Task: estimate the r2SCAN with spin-orbit coupling result for tetragonal BaAu2O2 (barium gold oxide) (I41/amd, tetragonal).
Answer: bandgap computed using r2SCAN with SOC 1.55 eV

Q: What does r2SCAN with spin-orbit coupling give for monoclinic MgZnBe2Te4 (magnesium zinc beryllium telluride) (Pc, monoclinic)?
A: The bandgap computed using r2SCAN with SOC is 2.21 eV.